First-principles data

r²SCAN run on Y4RuGe8 (Pmm2, #25) finished: colour CIELAB (L*) = 73, colour CIELAB (a*) = 2, colour CIELAB (b*) = 1, colour CIELAB (C*) = 2